First-principles data

monoclinic Li3PaSe4 in P2/c, #13, arsenic atom occupying a selenium lattice site | r²SCAN, against HSE06's band edges | defect's donor level, below the conduction-band bottom 1.43 eV | defect's deepest level, from the nearer band edge 0.82 eV | dopant acceptor level above the valence-band top 0.82 eV
Zr19O4N17 in R3m | r2SCAN meta-GGA | volume 12.3 Å³ per atom
monoclinic Ca2O3 in P2/c, #13 | r²SCAN+rVV10 | net moment 0.00 μB per atom
sulvanite-type copper tantalum selenide | r²SCAN+rVV10 | energy of formation -0.57 eV per atom
tetragonal Cu2Ge2Sr in I4/mmm, #139 | r2SCAN meta-GGA | bulk modulus 80 GPa
TaS in I41md, (101) surface | r²SCAN+rVV10 | surface energy 1.34 J/m²
tetragonal CaGa3Si in I4mm, #107, (213) surface plane | r2SCAN meta-GGA | surface energy 0.65 J/m²
rock salt calcium selenide, temperature: 300, carriers: holes, doping: 19 | AMSET in r²SCAN with spin-orbit coupling | mobility of holes at 300 K by AMSET 25 cm²/(V s) | Seebeck coefficient with 10¹⁹ holes per cm³ at 300 K by AMSET 277 μV/K | peak power factor with holes at 300 K by AMSET 13.9 μW/(cm K²)
BaLa2Sc2Si2S in P4/mmm | r2SCAN meta-GGA | energy of formation -1.07 eV per atom
hexagonal Os3Tc in P6_3/mmc, #194 | r2SCAN meta-GGA | volume 14.0 Å³ per atom
zinc blende magnesium telluride, (100) surface plane | r2SCAN meta-GGA | surface energy 0.55 J/m²
orthorhombic C4Th3U in Cmmm, #65 | GGA-PBEsol | bulk modulus 147 GPa